DFT results

[r²SCAN+rVV10] I4/mmm In(101) on P63/mmc WSe2(0001): shortest distance across the interface = 3.45 angstrom, interface dipole = 0.00 eV
[DFT (r2SCAN)] HfSn–InAlAs2(110) interface: interfacial energy per unit area (γ_int) = 0.32 J/m2
[r²SCAN+rVV10 with HSE06 band edges] Sc2C(01-11) [P-3m1] on a Pr2O2Te(102) [I4/mmm] substrate (remark: this method failed a lab check: a barrier's change between two metals on one substrate; 4f levels left out): n-type SBH = 0.47 eV, p-type SBH = 1.78 eV
[DFT (r2SCAN)] crystalline ReRu on top of HfO2, interfacial oxygen 2 nm⁻² (remark: a learned potential made the glass): electrode work function (WF) after interface cleavage = 5.341 eV, unrelaxed work of separation = 1.923 J/m2
[a dielectric-dependent hybrid + SOC] β-In0.25Ga1.75O3/β-Al1.5In0.5O3 on β-Ga2O3(001): conduction-band edge of β-Al1.5In0.5O3 above that of β-In0.25Ga1.75O3 = 0.951 eV, computed E_g(β-In0.25Ga1.75O3) = 4.863 eV, computed E_g(β-Al1.5In0.5O3) = 6.107 eV
[r²SCAN+rVV10] Li(110) on MoB(110) (α-MoB structure): interfacial cleavage energy = 2.49 J/m2, W_adh (upper limit 2 × metal surface energy) = 1.10 J/m2, Young's contact angle = 0 °, interfacial distance = 1.68 angstrom
[r²SCAN+rVV10] HfZrO4(001) [P-1] [baddeleyite (001)]/MgTe2(100) [Pa-3] interface: work of separation (WoS) = 0.82 J/m2, shortest distance across the interface = 2.02 angstrom, interface dipole = -0.57 eV
[r²SCAN+rVV10] TiH2(112) [I4/mmm]/TiC(100) [Fm-3m] interface: work of separation (WoS) = 2.98 J/m2, shortest distance across the interface = 2.05 angstrom, contact potential difference Φ(TiH2) − Φ(TiC) = -1.20 eV